When KNiMnSbO6 in P6322 is calculated with r2SCAN+U, the calculated direct gap E_g^dir is 2.37 eV. We ran DFT (r2SCAN) on the (001) surface of Ta2ReAu in P4/nmm (slab: large) and found that its r²SCAN ΔE_ads(H) is -0.16 eV. When Sn₂Ta₂O₇ in #15 is calculated with DFT (r2SCAN), the net magnetization is 0.00 μB/atom. When Hf₁₂O₂₃ in #1 is calculated with DFT (r2SCAN), the enthalpy of formation is -3.68 eV/atom. We ran the study of adsorption in HSE06+D4 (starting from r2SCAN's structures) on a (110) slab of ZnIn₂SiN₄ in #31 and found that its oxygen adsorption energy E_ads at the HSE06-D4 level is 2.04 eV, its sulfur adsorption energy E_ads at the HSE06-D4 level is -1.02 eV and its oxygen adsorption energy minus sulfur adsorption energy using HSE06 with the D4 dispersion correction is 3.06 eV. We ran RPBE on a (110) slab of Co₂GaAl in #225 and found that its RPBE adsorption energy of H is -0.54 eV, its ΔE_CH₃* (RPBE) is 0.73 eV and its ΔE_H* − ΔE_CH₃* from RPBE is -1.26 eV. When a (02-21) slab of CdZnS₂ in #155 is calculated with r2SCAN+rVV10, the specific surface energy is 0.37 J/m². We ran hybrid DFT (HSE06) on Ba₂As₂O₇ in #62 and found that its cell volume per atom is 18.1 Å³/atom. We ran DFT (r2SCAN) on NiPtSi2 in Pmn21 and found that its elastic shear modulus is 82 GPa and its tensile modulus is 215 GPa. When Zr₁₅O₈ in #157 is calculated with DFT (r2SCAN), the enthalpy of formation is -2.00 eV/atom. When FeGa₃O₆ in #11 is calculated with r2SCAN+U, the enthalpy of formation is -2.05 eV/atom. When a (001) slab of Sc₃RuC₄ in #71 is calculated with DFT (PBEsol), the specific surface energy is 1.93 J/m². We ran DFT (r2SCAN) on Sm₄IrTl in #216 and found that its enthalpy of formation is -0.58 eV/atom. We ran DFT (r2SCAN) on LiSc₅Hf₂(AsO₄)₈ in #121 and found that its cell volume per atom is 11.5 Å³/atom. When the (210) surface of ReCoSi in Pnma (slab: large) is calculated with DFT (r2SCAN), the energy of adsorption of H₂O (r²SCAN meta-GGA) is -0.84 eV, the energy of adsorption of NH₃ (r²SCAN meta-GGA) is -1.35 eV and the r2SCAN adsorption energy difference (H₂O minus NH₃) is 0.51 eV. We ran DFT (r2SCAN) on a (530) slab of LaNi₂Al₃ in #63 (spin-restricted) and found that its specific surface energy is 1.63 J/m². We ran DFT (r2SCAN) on the (110) surface of LiGaSiO4 in Imma (remark: may be polar) and found that its specific surface energy is 1.30 J/m². When La₁₅Al₁₆O₄₈ in #155 is calculated with DFT (r2SCAN), the elastic shear modulus is 107 GPa and the tensile modulus is 271 GPa. When Ni3Pt13Cu2 in P-31m is calculated with DFT (r2SCAN), the net magnetization is 0.24 μB/atom. We ran DFT (r2SCAN) on Y₅Zr₃N₈ in #166 and found that its enthalpy of formation is -1.97 eV/atom. We ran r2SCAN+rVV10 on Ca₄Bi₉CdSbO₃₀ in #149 and found that its enthalpy of formation is -1.49 eV/atom. When TlCl₃ in #167 is calculated with r2SCAN+rVV10, the enthalpy of formation is -0.90 eV/atom. Measurements on TlCl3 (CrCl3 type) find a formation enthalpy of -315 kJ/mol. We ran DFT (r2SCAN) on a (100) slab of Ca₇Zn₁₆GeSb₁₆ in #12 and found that its specific surface energy is 0.33 J/m². When Ba₂LaYPd₄ in #25 is calculated with DFT (r2SCAN), the elastic shear modulus is 16 GPa and the tensile modulus is 41 GPa. We ran DFT (r2SCAN) on Ca4Pd3C12 in P-3m1 and found that its net magnetization is 0.00 μB/atom. When Heᵢ in KLaZr₇O₁₆ in #146 is calculated with DFT (r2SCAN) (remark: in a cell of 25 atoms), the binding energy for single-He insertion is -0.85 eV and the effective volume of one added helium atom is 2.2 Å³. When KBaNiUO₆ in #129 is calculated with r2SCAN+U, the crystallographic density D_x is 6.87 g cm⁻³ and the energy relative to the most stable decomposition products is 65 meV atom⁻¹. When MgGa₂GeP₄ in #121 (start: r²SCAN) is calculated with G₀W₀@r2SCAN, the lowest direct E_g^QP (G0W0 from r2SCAN) is 2.38 eV and the G₀W₀/r²SCAN gap difference E_g(direct) − E_g(fundamental) is 0.00 eV. We ran hybrid DFT (HSE06) on Ac₂FeAlO₆ in #225 and found that its maximum local moment m_max is 4.02 Bohr magnetons, its volume magnetization μ_0M is 0.00 T and its FM stabilisation energy against the most favourable competing order is -13 meV per magnetic atom. When BaTe4 in P21/c is calculated with DFT (r2SCAN), the cell volume per atom is 37.1 Å³/atom. When Ir19Al17Si25 in Cm is calculated with DFT (r2SCAN), the bulk modulus B_0 is 184 GPa. When DyCu₄Al₈ in #139 is calculated with DFT (r2SCAN), the bulk modulus B_0 is 115 GPa.